Simulation summary

Ge<sub>3</sub>Si<sub>2</sub>C (P3m1, trigonal) was studied in DFT (PBEsol), where its density of states within about 0.4 eV of the Fermi level equals 0.102 states/eV per atom. Within DFT (PBEsol), nickel-site platinum (Pt<sub>Ni</sub>) (next to 8 Ni and 4 Si) in Ni<sub>6</sub>GaSi (P4/mmm, tetragonal) (4.17% Pt) (remark: doubtful) is found to have a density of states within about 0.4 eV of the Fermi level of 0.724 states/eV per atom and a spin polarisation near the Fermi level of -16.43 %. Within DFT-LDA, Cu substituting for Co (next to 2 Co, 2 Fe, 2 Mn and 6 Ni) in MnFeCo2Ni4 (Pmm2) (25% Cu) is found to have a density of states within about 0.4 eV of the Fermi level of 1.076 states/eV per atom, a spin polarisation near the Fermi level of -5.89 %, a net spin moment of the cell of 19.07 μB and a largest spin moment on one atom of 2.908 μB. VTiMo<sub>2</sub>N<sub>4</sub> (P-3m1, trigonal) was studied in DFT (PBEsol), where its density of states within about 0.4 eV of the Fermi level equals 0.369 states/eV per atom. Within DFT (PBE), gallium-site aluminum (Al<sub>Ga</sub>) (site 2 of 2) in ZrGa<sub>3</sub> (I4/mmm, tetragonal) (16.7% Al) is found to have a density of states within about 0.4 eV of the Fermi level of 0.320 states/eV per atom. Within MS2, indium-site tin (Sn<sub>In</sub>) in In<sub>2</sub>GaTe<sub>3</sub> (P-3m1, trigonal) (25% Sn) is found to have a density of states within about 0.4 eV of the Fermi level of 0.389 states/eV per atom. LiIrGa2 (I4/mmm) (under +1.5% of biaxial strain in the (001) plane) was studied in rSCAN, where its density of states within about 0.4 eV of the Fermi level equals 0.361 states/eV per atom. Within DFT (PBE), hafnium-site niobium (Nb<sub>Hf</sub>) in Hf<sub>4</sub>Co<sub>7</sub>Ge<sub>6</sub> (Im-3m, cubic) (12.5% Nb) is found to have a density of states within about 0.4 eV of the Fermi level of 0.539 states/eV per atom, a spin polarisation near the Fermi level of 6.57 %, a net spin moment of the cell of 1.892 μB and a largest spin moment on one atom of 0.261 μB. Indium-site silicon (Si<sub>In</sub>) in HgIn (R-3m, rhombohedral) (under +2.4% of biaxial strain in the (0001) plane, 12.5% Si) was studied in PBEsol+D3(BJ), where its density of states within about 0.4 eV of the Fermi level equals 0.413 states/eV per atom. Molybdenum-site manganese (Mn<sub>Mo</sub>) in MoAlB (C2/c, monoclinic) (1 in 10) was studied in DFT (PBEsol), where its density of states within about 0.4 eV of the Fermi level equals 0.310 states/eV per atom, its spin polarisation near the Fermi level equals 2.02 % and its largest spin moment on one atom equals 0.114 μB. Within DFT (PBE), nitrogen-site phosphorus (P<sub>N</sub>) in Ti<sub>2</sub>NbCN<sub>2</sub> (Immm, orthorhombic) (10% P) is found to have a density of states within about 0.4 eV of the Fermi level of 0.392 states/eV per atom. Tantalum-site bismuth (Bi<sub>Ta</sub>) in 1T-TaS<sub>2</sub> (25% Bi) was studied in PBE+D3(BJ), where its density of states within about 0.4 eV of the Fermi level equals 0.336 states/eV per atom.